DFT results

The (010) surface of Ti3TaC [C2/m] was studied in the study of adsorption in BEEF-vdW (on RPBE's structures), where its BEEF-vdW ensemble spread of the Cl* binding energy equals 0.19 eV.

Nb3Cr3N [Fd-3m] was studied in r2SCAN+rVV10, where its formation enthalpy equals -0.37 eV per atom.

Within RPBE, the (103) tetragonal Fe2B surface [No. 140] is found to have a work function φ of 4.31 eV. Experiment gives Fe2B (I4/mcm) a work function of 3.3 eV.

Within r2SCAN+U, Fe7Ti3O15 [P-1] is found to have a mean atomic volume of 10.4 Å3/atom.

O15 Pb5 Ti4 Zr1 [No. 35] was studied in HSEsol, where its formation enthalpy equals -2.48 eV per atom.

Within r2SCAN+rVV10, LiSbSe2 [C2/c] is found to have a G-modulus of 17 GPa and an E of 41 GPa.

the (10-1) Br1 I3 surface [No. 2] was studied in r2SCAN+rVV10, where its surface energy σ equals 0.14 J/m^2.

Within r2SCAN, a dilute solid solution of magnesium in Al1 Hf4 N3 [No. 194] is found to have a ΔH_sol(Mg on Hf site) of -0.02 eV, a solution energy of Mg on the Hf site at saturation of -0.02 eV and a misfit volume of substitutional magnesium on the hafnium sublattice of -2.9 Å^3.

Within a learned potential (on structures that it relaxed and DFT didn't), Cu1 O6 Sr2 Te1 [No. 87] (ion: O, by: vacancy, directions: 1) is found to have a diffusion barrier of oxygen vacancies along the easiest route, computed with a machine-learning force field (MLFF) of 1.50 eV.

Ge7 Mn4 O4 S24 Si1 Sr8 [No. 8] was studied in r2SCAN, where its site magnetic moment (max.) equals 4.19 Bohr magnetons, its saturation magnetic polarisation J_s equals 0.00 T and its energy advantage of parallel spin alignment over the best alternative arrangement equals -12 meV per magnetic atom.

Ag8 Ge4 Hg3 S8 Te8 W1 [No. 1] was studied in r2SCAN+rVV10, where its formation enthalpy equals -0.11 eV per atom.

B4 Re1 Th1 [No. 65] was studied in r2SCAN+rVV10, where its density ρ equals 11.51 g/cm3, its energy relative to competing phases equals -20 meV per atom, its cohesive energy equals 7.19 eV per atom and its DOS at E_F equals 0.21 per eV per atom.

Al4 Co1 Mg1 [No. 51] was studied in r2SCAN, where its density ρ equals 3.30 g/cm3, its energy relative to competing phases equals 23 meV per atom, its cohesive energy equals 3.70 eV per atom and its DOS at E_F equals 0.24 per eV per atom.

Within DD-RSH-CAM, Al2 Ge1 Mg1 N4 [No. 31] is found to have a theoretical fundamental gap at the DD-RSH-CAM level of 5.66 eV.

Within r2SCAN, against HSE06's band edges, Sr on La's site in LaMo2SbO9 [C2/c] is found to have a donor depth below E_c of 3.33 eV, an acceptor ionization energy of 1.07 eV and a depth of the defect's deepest level from the nearer band edge of 1.07 eV.

Within r2SCAN, Mg1 Ti1 [No. 67] is found to have a magnetic moment per atom of 0.00 μB/atom.